- trigonal Nb2In7C (P-3m1, no. 164), wavelength: 633, thickness: 10: PBEsol b* color value (+ yellow, − blue) 2, C* (CIE L*C*h) 2, solar-weighted absorptance of a planar surface 18 %, visible light transmittance of a film 10 nm thick 15 %, width of the spectral range with hyperbolic behavior 0.00 eV, absolute reflectance anisotropy between polarizations at 633 nm 12 points
- rhombohedral Li8OF3 (R-3m, no. 166), wavelength: 633, thickness: 10: PBE b* color value (+ yellow, − blue) 2, C* (CIE L*C*h) 2, solar-weighted absorptance of a planar surface 35 %, T_vis (10 nm film) 97 %, width of the spectral range with hyperbolic behavior 2.39 eV
- Li7Lu2Ir3 (P4/mmm), wavelength: 633, thickness: 10: PBEsol b* color value (+ yellow, − blue) 10, C* (CIE L*C*h) 11, solar-weighted absorptance of a planar surface 34 %, visible light transmittance of a film 10 nm thick 44 %, width of the spectral range with hyperbolic behavior 0.00 eV, absolute reflectance anisotropy between polarizations at 633 nm 1 points
- orthorhombic LiAu3Al4Ge (Imm2, no. 44), wavelength: 633, thickness: 10: PBEsol b* color value (+ yellow, − blue) 7, C* (CIE L*C*h) 10, solar-weighted absorptance of a planar surface 28 %, visible light transmittance of a film 10 nm thick 37 %, width of the spectral range with hyperbolic behavior 0.00 eV, absolute reflectance anisotropy between polarizations at 633 nm 3 points
- rhombohedral Pt3CuAl8 (R-3m, no. 166), wavelength: 532, thickness: 10: r2SCAN b* color value (+ yellow, − blue) 24, C* (CIE L*C*h) 24, solar-weighted absorptance of a planar surface 21 %, visible light transmittance of a film 10 nm thick 50 %, width of the spectral range with hyperbolic behavior 0.00 eV, absolute reflectance anisotropy between polarizations at 532 nm 15 points
- cubic ReO3 (Pm-3m, no. 221), wavelength: 633, thickness: 10: r2SCAN b* color value (+ yellow, − blue) 71, C* (CIE L*C*h) 78, solar-weighted absorptance of a planar surface 29 %, visible light transmittance of a film 10 nm thick 95 %, width of the spectral range with hyperbolic behavior 0.00 eV, absolute reflectance anisotropy between polarizations at 633 nm 0 points
- hexagonal BaCuAu (P6_3/mmc, no. 194), wavelength: 633, thickness: 10: r2SCAN b* color value (+ yellow, − blue) -1, C* (CIE L*C*h) 7, solar-weighted absorptance of a planar surface 48 %, visible light transmittance of a film 10 nm thick 40 %, width of the spectral range with hyperbolic behavior 0.00 eV, absolute reflectance anisotropy between polarizations at 633 nm 25 points
- orthorhombic Rb6SeI (Amm2, no. 38), wavelength: 633, thickness: 10: r2SCAN b* color value (+ yellow, − blue) 8, C* (CIE L*C*h) 13, solar-weighted absorptance of a planar surface 67 %, visible light transmittance of a film 10 nm thick 92 %, width of the spectral range with hyperbolic behavior 0.11 eV, absolute reflectance anisotropy between polarizations at 633 nm 13 points